PBE0-D3(BJ)//ωB97X-D3(BJ) run on the gas-phase ligand exchange RuF5 + Zn(C2H5)2 → Ru(C2H5)F4 + Zn(C2H5)F (remark: not checked against measurements) finished: enthalpy of reaction at 298 K = -237.6 kJ/mol
ωB97M-V//PBE0-D3(BJ) run on gas-phase reaction Al(C2H5)2Br → Al(C2H5) + CH3CH2Br (remark: not checked against measurements) finished: reaction enthalpy at 298 K = 314.8 kJ/mol
ωB97M-V//ωB97X-D3(BJ) run on gas-phase addition Mo((CH3)3CN)2(N(CH3)2)2 + H2O → Mo((CH3)3CNH)((CH3)3CN)(N(CH3)2)2(OH) (remark: not checked against measurements) finished: enthalpy of reaction at 298 K = -13.0 kJ/mol, Gibbs free energy change for the reaction at 100 °C and 1 bar = 53.0 kJ/mol, Gibbs free energy change for the reaction at 200 °C and 1 bar = 69.9 kJ/mol, Gibbs free energy change for the reaction at 300 °C and 1 bar = 86.5 kJ/mol, Gibbs free energy change for the reaction at 400 °C and 1 bar = 102.9 kJ/mol
r²SCAN-D4//ωB97X-D3(BJ) run on gas-phase protolysis RhCp(CO)2 + N2H4 → Rh(NH2NH)(CO)2 + CpH (remark: the same calculation in ωB97M-V missed its lab check on transition metals' reaction enthalpies) finished: enthalpy of reaction at 298 K = 78.1 kJ/mol
ωB97M-V//PBE0-D3(BJ) run on the gas-phase reaction Zn(OMe)2 + NH3 → Zn(NH2)(OMe) + MeOH (remark: not checked against measurements) finished: reaction enthalpy at 298 K = 8.6 kJ/mol, Gibbs free energy of reaction at 298 K and 1 bar = 4 kJ/mol, Gibbs free energy of reaction at 500 K and 1 bar = 0.0 kJ/mol, Gibbs free energy of reaction at 700 K and 1 bar = -5 kJ/mol
r²SCAN+rVV10//PBE0-D3(BJ) run on gas-phase reaction CH3NCHC(CH2)OH → CH2CCHNCH2 + H2O (remark: not checked against measurements) finished: reaction enthalpy at 298 K = 162.4 kJ/mol
CCSD(T)//ωB97X-D3(BJ) run on Rh(CH2CHCH2)(CO)2 + Si2H6 → Rh(SiH3)(CO)2 + SiH3CH2CHCH2 (silylation, gas phase) (remark: not checked against measurements) finished: enthalpy of reaction at 298 K = 63.8 kJ/mol
r²SCAN+rVV10//PBE0-D3(BJ) run on gas-phase reaction cyclo[C(CH3)(SiH3)CHCHCHCH] → MeCp + SiH3 finished: reaction enthalpy at 298 K = 249.3 kJ/mol
ωB97M-V//ωB97X-D3(BJ) run on SnCl4 + SiHCl3 → Sn(SiCl3)Cl3 + HCl (silylation, gas phase) (remark: not checked against measurements) finished: enthalpy of reaction at 298 K = 50.5 kJ/mol, Gibbs free energy change for the reaction at 100 °C and 1 bar = 54.3 kJ/mol, Gibbs free energy change for the reaction at 200 °C and 1 bar = 56.4 kJ/mol, Gibbs free energy change for the reaction at 300 °C and 1 bar = 58.5 kJ/mol, Gibbs free energy change for the reaction at 400 °C and 1 bar = 60.8 kJ/mol
r²SCAN-D4//PBE0-D3(BJ) run on the gas-phase reaction HfCl3(NHtBu) → HfCl3(NH2) + Me2C=CH2 (remark: not checked against measurements) finished: reaction enthalpy at 298 K = 73.7 kJ/mol
RPBE//PBE0-D3(BJ) run on gas-phase reaction Mo(N(CH3)2)4 → Mo(N(CH3)2)3 + N(CH3)2 (remark: not checked against measurements) finished: reaction enthalpy at 298 K = 231.3 kJ/mol
CCSD(T)//ωB97X-D3(BJ) run on ligand-exchange pathway from TaF5 + Al(C2H5)3 to Ta(C2H5)F4 + Al(C2H5)2F in the gas phase (remark: not checked against measurements) finished: enthalpy of reaction at 298 K = -48.4 kJ/mol